PdY4S2 (Cmcm), neutral palladium-site vacancy (V_{Pd}), 28-atom cell by HSE06 -> mean density of states in a window of roughly ±0.4 eV centred on EF 0.559 states/eV per atom
ZrNi2Si2 (P4/nmm), (100) surface, 3.8 Å film by r2SCAN -> nearest-neighbor distance averaged over all atoms 2.343 Å, film thickness t from the outermost nuclear positions 2.233 Å, shortest nearest-neighbor distance 2.259 Å
Rh2MoZr3 (P4/mmm), neutral molybdenum-on-zirconium antisite (Mo_{Zr}) (8-fold site), 24-atom cell, from the pure elements by PET-OMat-S (machine-learned potential) -> E_form 2.62 eV
pyrite-type palladium pernitride, vanadium atom occupying a palladium lattice site, 1 in 16 by PBEsol (remark: doubtful: the moment doesn't fit the electron count, so bands are partly filled on this k-mesh) -> total magnetic moment per cell 1.829 μB, maximum local spin moment 1.482 μB
PdCuAgAu5 (C2/c) by EAM (force field) -> mean atomic volume 16.0 Å³ per atom
Ga2Mg2S5 (P-3m1), atomically thin sheet, 1 layer by LDA -> ionization potential (IP) 5.59 eV
HfFeGe (P4/nmm), neutral Hf interstitial, 24-atom cell by optB88-vdW (remark: doubtful: the average over energy may be far from the value at the Fermi level itself, and can even change the other way) -> mean density of states in a window of roughly ±0.4 eV centred on EF 0.637 states/eV per atom
Hf2CN4(11-20) (P-3m1), 3.5 Å film by HSE06 -> calculated lowest direct band-gap energy E_dir 2.678 eV
Ga4NP2As (Cm), silicon atom occupying a phosphorus lattice site (Si_{P}) (site 2 of 4), 1 in 12 by r2SCAN+SOC (remark: doubtful: it includes the strain energy of another functional's geometry) -> substitution energy E_sub 1.89 eV
CaNiGa2 (Cmcm), (110) surface, 11.2 Å film by HSE06 -> mean density of states in a window of roughly ±0.2 eV centred on EF 0.401 states/eV per atom
Sc8GeAs5 (I-4), phosphorus atom occupying an arsenic lattice site (P_{As}) (site 1 of 2), 1 in 10 by HSE06 -> mean density of states in a window of roughly ±0.4 eV centred on EF 0.755 states/eV per atom
Al2Co3Mo (P4/mmm) by r2SCAN -> mean density of states in a window of roughly ±0.4 eV centred on EF 0.505 states/eV per atom
Hf3PTe3(010) (P2_1/m), 9.6 Å film by PBEsol -> surface formation energy 1.10 J m⁻²
Ga4InSb5 (Imm2) by MACE-MPA-0+D3(BJ) (machine-learned potential) -> mean atomic volume 29.8 Å³ per atom
Y4AsPSe2 (P2/m), tellurium atom occupying a phosphorus lattice site (Te_{P}), 1 in 4 by PBEsol -> mean density of states in a window of roughly ±0.4 eV centred on EF 0.333 states/eV per atom
Ga3NP2(010) (Imm2), 16.4 Å film by PBEsol -> calculated lowest direct band-gap energy E_dir 0.333 eV
Zn3YMg3 (P6_3/m) by PET-OMat-S (machine-learned potential) -> heat of formation -0.17 eV/atom
NbTiHfSi6 (Cm), neutral silicon-site vacancy (V_{Si}) (next to 4 Hf, 1 Nb and 4 Si), 36-atom cell, from the pure elements by SevenNet-0 (machine-learned potential) -> E_form 1.19 eV
Zr7Te (Fm-3m), P substituting for Te, 1 in 4 by PBEsol -> mean density of states in a window of roughly ±0.4 eV centred on EF 1.146 states/eV per atom
ZnLi2GeS4 (Pc), bismuth atom occupying a germanium lattice site (Bi_{Ge}), 1 in 4 by DD-RSH-CAM -> calculated widest gap in the density of states around EF 1.784 eV, calculated E_gap (HOMO-LUMO) 1.678 eV, total magnetic moment per cell 1 μB, maximum local spin moment 0.167 μB; vs lab value: undoped ZnLi2GeS4 (β, monoclinic, Pc): band gap = 3.49 eV
Ba9In4 (P-1), neutral Ba vacancy (3-fold site), 26-atom cell, In-rich by BEEF-vdW (remark: doubtful: it includes the strain energy of another functional's geometry) -> E_form 0.65 eV
Au9PdPt2 (P4/mmm), neutral gold-site vacancy (V_{Au}) (site 1 of 4), 24-atom cell, from the pure elements by PET-OMat-S (machine-learned potential) -> E_form 0.86 eV
In4NiSr(110) (Cmcm), 12.9 Å film by r2SCAN -> surface formation energy 0.82 J m⁻²
CrMoV2 (Fm-3m) by r2SCAN -> mean density of states in a window of roughly ±0.4 eV centred on EF 0.988 states/eV per atom